Computed values

According to DFT (r2SCAN), MnCo7As24 (space group R-3) has a bulk modulus of 115 GPa. According to DFT (r2SCAN), PaVO$_5$ (space group #14) has a decomposition energy per O$_2$ released of 3.84 eV per molecule and a first-stage gravimetric O$_2$ release capacity of 1.5 %. At the r2SCAN+rVV10 level, BaSe$_3$S$_4$ (space group #143) shows a crystallographic density D$_x$ of 3.75 g/cm^3, an energy above the lowest-energy combination of other phases of 85 meV atom⁻¹ and an E$_{coh}$ per atom of 3.41 eV per atom. According to DFT (r2SCAN), Al2GeO4 (space group Ama2) has a bulk modulus of 61 GPa. At the DFT (r2SCAN) level, Zr$_3$Ir$_3$SiB$_2$ (space group #189) shows an E$_{form}$ of -1.0 eV per atom. At the r2SCAN+rVV10 level, MoSi$_7$Se$_8$S$_7$Cl (space group #1) shows a mean atomic volume of 25 Å^3/atom. According to DFT (r2SCAN), $\mathrm{He_{i}}$ in Nb$_3$Al$_2$C (space group #213) has a binding energy of a single interstitial He atom of -4.13 eV, an effective volume of one added helium atom of 6.2 Å^3 and a change in total magnetic moment of the cell on adding one He atom of 0.00 Bohr magnetons. At the r2SCAN+rVV10 level, Ni$_2$Se$_3$ (space group #163) shows a largest site-resolved magnetic moment of 0.64 Bohr magnetons, a magnetic polarization J of 0.04 T and an abs(P(E$_F$)) of 56 %. According to r2SCAN+rVV10, the (001) surface of BaYSbS (space group P4/nmm) has a surface energy of 0.4 J m⁻². At the DFT (r2SCAN) level, K$_8$Bi$_3$Pa$_5$O$_{24}$ (space group #83) (remark: the crystal is unstable) shows a decomposition energy per O$_2$ released of 0.90 eV per molecule. At the DFT (r2SCAN) level, neutral $\mathrm{v_{Mg}}$ in MgPt$_2$ (space group #227) (under magnesium-rich conditions) shows a defect formation enthalpy ΔH$_f$ of 1.2 eV. According to r2SCAN+rVV10, Cu3TaTe4 (space group P3m1) (remark: the magnetic order is undecided) has a net magnetization of 0.1 μB/atom.